Relaxed structures from a DFT study of the aqueous cleavage of the Ge-O bond of Ge(OH)F2-OGe(OH)3 (a cluster model of GeO2) by H2O2 (keeping its O-O bond); 3 further explicit waters

They can include metastable forms and fragments. Learned potentials proposed many of the starting structures.

An intermediate (2 F, 2 Ge, 12 H and 10 O atoms, singlet), relaxed in B3LYP-D4 in a continuum of water:
26
pbc="F F F"
O 0.853 -2.405 0.371
Ge -0.448 -1.561 1.217
O -1.621 -2.764 1.782
O 0.099 -0.69 2.676
O -1.144 -0.234 0.295
Ge -1.523 -0.06 -1.449
O -3.185 0.335 -1.951
F -0.244 -0.177 -2.712
F -1.82 -1.842 -1.663
O -0.903 1.773 -1.329
O -1.602 2.459 -0.264
O 1.514 1.747 -0.459
O 1.253 1.722 2.066
O 2.105 -0.644 -1.344
H 1.365 -1.804 -0.224
H -1.865 -3.398 1.087
H 0.561 -1.258 3.314
H -3.32 1.296 -1.989
H 1.472 -0.638 -2.09
H -1.352 1.939 0.527
H 0.562 1.808 -0.845
H 1.43 1.73 0.575
H 0.884 0.849 2.35
H 2.096 1.819 2.536
H 1.859 0.844 -0.755
H 2.975 -0.847 -1.723

An intermediate (2 F, 2 Ge, 12 H and 10 O atoms, singlet), relaxed in B3LYP-D4 in a continuum of water:
26
pbc="F F F"
O -2.105 1.05 -1.439
Ge -0.488 1.471 -0.918
O -0.438 3.231 -0.873
O 0.709 0.728 -2.011
O -0.214 0.783 0.741
Ge 1.535 0.601 1.613
O 1.347 -1.172 1.465
F 3.16 0.507 2.424
F 0.809 1.314 3.062
O 1.384 -2.389 -0.989
O 0.289 -1.965 -1.82
O -2.042 -0.706 1.596
O -2.282 -1.636 -0.924
O 2.094 1.681 0.305
H -2.279 0.079 -1.336
H 0.432 3.561 -0.592
H 1.603 0.891 -1.651
H 2.075 -1.632 1.915
H 1.237 -1.923 -0.125
H 0.502 -1.016 -2.017
H -2.277 -1.16 0.748
H -2.832 -0.203 1.853
H -1.373 -1.908 -1.201
H -2.896 -2.268 -1.327
H 3.041 1.888 0.371
H -0.991 0.192 1.13
